DFT results

Within rev-vdW-DF2, HF on Al/Cu-terminated θ-CuAl2(101) is found to have a F-H bond length within the adsorbate of 0.96 Å.